DFT results

According to DFT-LDA, the (110) surface of PtGaGe (space group F-43m) (6.3 Å film) has an E_vac − EF of 4.94 eV.

At the DFT-LDA level, a (100)-oriented surface of Y₅SiSe₄ (space group I4/m) (d_slab = 13.6 Å) shows an E_vac − EF of 2.70 eV.

At the DFT (PBEsol) level, a (11-20)-oriented surface of Ni₄Co₂Fe (space group R3m) (d_slab = 6.1 Å) shows an E_vac − EF of 4.53 eV.

At the MVS level, a (100)-oriented surface of Ti₅Te (space group Cmmm) (d_slab = 4.0 Å) shows an E_vac − EF of 3.81 eV.

According to HSE06 hybrid DFT, a (010) film of Pd₅Fe (thickness t ≈ 11 Å) has an E_vac − EF of 4.82 eV.

According to HSE06 hybrid DFT, a (001) film of CdSn4Se5 (about 15 Å thick ({100} on the underlying cubic axes)) has an E_vac − EF of 4.18 eV.

According to HISS, a (11-20)-oriented surface of GaIn₃Te₄ (space group R-3m) (d_slab = 8.6 Å) has an E_vac − EF of 4.76 eV.

At the DFT (PBEsol) level, a (110)-oriented surface of SnAg₄Au₄ (space group I4/mmm) (d_slab = 6.3 Å) shows an E_vac − EF of 4.65 eV.

According to DFT (PBEsol), a (010)-oriented surface of Ga₂IrZr (space group Cmcm) (d_slab = 9.7 Å) has an E_vac − EF of 3.95 eV.

At the HISS level, a (10-10) film of AlCrTaC (thickness: approx. 8 Å, indexing: ordered cell) (remark: doubtful) shows an E_vac − EF of 4.32 eV.

According to r2SCAN meta-GGA, a (11-20)-oriented surface of RuLa (space group P6₃/mmc) (d_slab = 7.3 Å) has an E_vac − EF of 3.12 eV.

According to HISS, a (11-20)-oriented surface of Cr₄V₃ (space group R3m) (d_slab = 10.1 Å) has an E_vac − EF of 4.83 eV.